Calculated properties

crystal, space group, system, theory, remark, result
gaseous CF3CH2CH3, -, "name: 1,1,1-trifluoropropane", G0W0@ωB97X-D3(BJ)//ωB97X-D3(BJ), not checked against measurements, "binding energy of occupied level 12 (counted from the highest, with levels of like energy grouped) 20.1 eV; binding energy of occupied level 13 (counted from the highest, with levels of like energy grouped) 21.7 eV; binding energy of occupied level 14 (counted from the highest, with levels of like energy grouped) 23.5 eV; binding energy of occupied level 15 (counted from the highest, with levels of like energy grouped) 26.2 eV; binding energy of occupied level 16 (counted from the highest, with levels of like energy grouped) 38.1 eV; binding energy of occupied level 17 (counted from the highest, with levels of like energy grouped) 40.7 eV"
molybdenum phosphide, P-6m2, Li hopping between interstitial positions, optB86b-vdW on r²SCAN geometries, not checked against measurements, migration barrier (along [001]) 2.13 eV; upper bound on the migration barrier (in all three dimensions) 3.29 eV; solution energy at the highest saddle (against bulk Li) 3.94 eV
rhodium silicide, Pnma, "Hf incorporated on the Si sublattice, element-rich limits at μ_i = μ_i(pure element) or where a vacancy formation energy reaches zero, other compounds neglected", r²SCAN, not checked against measurements, "solution energy (Rh-rich, Hf from bulk Hf) -0.43 eV; solution energy (Si-rich, Hf from bulk Hf) 1.26 eV"
(101) face of alpha-cristobalite SiO2 carrying 4.9 hydroxyls per square nanometre as single silanols, -, "C atom (in C13H17O4Zr; bonded to 3 C and Zr) of the adsorbed product of the step O-Zr(MeCp)2(OMe)* + O3 → O-Zr(MeCp)(OMe)(MeCpO3)* (earlier: Zr(MeCp)2Me(OMe) binds at O-H and loses Me as CH4), adsorption density 0.61 nm⁻²", r²SCAN+rVV10, the product may have lower forms, shortest bond length C-C 1.42 Å; longest bond length C-C 1.50 Å; bond length C-Zr 2.50 Å; height above the adsorbate-free surface's top heavy atom 2.9 Å
O-vacancy defect near the interface of an amorphous ZrO2 film on amorphous Al2O3, -, at a depth of 5.4 Å in amorphous ZrO2 from interface 1, HSE, one site in one model; shallow levels aren't counted; a lower structure may be missing, stable charge with the Fermi level at the VBM of amorphous ZrO2 2 e; stable charge with the Fermi level at the CBM of amorphous ZrO2 0.00 e
"indium gallium oxide (amorphous, 1 In per 5 Ga)", -, "O atom (bonded to 3 Ga; 3.41 Å from the defect) at interstitial H (charge -1; as a hydroxyl; nearest metals Ga at 2.3 Å, Ga at 2.5 Å, Ga at 2.6 Å, Ga at 2.7 Å and Ga at 2.7 Å)", HSE06 on r²SCAN geometries, "such values missed their lab check; a learned potential made the glass; metals trap two of the electrons, and in HSE06 such forms are almost never as stable as charge +1; includes a lasting rearrangement of the glass", quadrupole coupling C_Q of ¹⁷O 5.33 MHz
"indium zinc oxide (amorphous, 2 In per 1 Zn)", -, "O atom (bonded to 3 In and 1 Zn; 3.86 Å from the defect) at an O vacancy (charge +2; the missing O was bonded to 2 In and 2 Zn; nearest metals Zn at 2.0 Å, In at 2.2 Å, Zn at 2.3 Å, In at 2.4 Å and In at 3.6 Å)", HSE06 on r²SCAN geometries, such values missed their lab check; a learned potential made the glass; includes a lasting rearrangement of the glass, quadrupole coupling C_Q of ¹⁷O -3.50 MHz
"amorphous multicomponent oxide with In, Ga and Zn cations in a mole ratio of 3:1:1", -, "O atom (bonded to 4 In; 2.86 Å from the defect) at interstitial H (charge +1; as a hydroxyl; nearest metals In at 2.3 Å, In at 2.6 Å, In at 2.7 Å, In at 2.9 Å and In at 3.3 Å)", r²SCAN, "such values missed their lab check; a learned potential made the glass; includes a lasting rearrangement of the glass; the sign means little, as η is near 1", quadrupole coupling C_Q of ¹⁷O 2.15 MHz; field-gradient asymmetry η 0.90
wurtzite AlN, P63mc, "Si on Al's site next to Ti on Al's site, in its lowest form at each charge", DD-r²SCAN, not checked against measurements, transition level above valence band (0/-1) 6.13 eV; pressure coefficient of the transition level's height above the valence band (0/-1) 13 meV/GPa; pressure coefficient of the transition level's depth below the conduction band (0/-1) 31 meV/GPa
boron nitride, F-43m, "Si incorporated on the B sublattice next to a B vacancy defect, charge -1, spin 1/2, about Cs symmetry, nucleus: Si with 4 N at 1.62 to 1.74 Å, part of the defect, 3.97 Å from the atom with the most spin", r²SCAN on HSE06 geometries, -, net spin on the atom (in its Voronoi cell) 0.004 electrons
hydroxylated α-Al2O3(0001) surface with 15.3 bridging OH groups per nm², -, "O atom (in C3NiO3; bonded to C; one of 3 alike) of the adsorbed product of the step Ni(CO)4 → Ni(CO)3* + CO, adsorption density 0.73 nm⁻²", PBEsol ΔSCF on r²SCAN+rVV10 geometries, "its lab check passed, but had no case like this; the product may have lower forms; less sure, as electrons probably drifted into a level that the hole pulls down", "core-level O 1s binding energy (from the vacuum level of the adsorbate-free surface, calibrated to one measured line) 538.15 eV; core-level O 1s binding-energy shift (relative to the substrate's own line) 3.80 eV"
polar orthorhombic (Pca21) Hf0.5Zr0.5O2 with Sr on 3.12% of the cation sites and compensating vacancies on 1.56% of the O sites, -, "(111) film at -1% biaxial strain, one quasi-random Zr16Hf15SrO63 cell, uniform polarization reversal with the polar and spacer layers swapping roles", GGA-PBEsol, the same calculation in r2SCAN+rVV10 missed its lab check; real films switch at far lower fields, intrinsic coercive field from the path's steepest slope (forward) 10.4 MV/cm; intrinsic coercive field from the path's steepest slope (backward) 8.3 MV/cm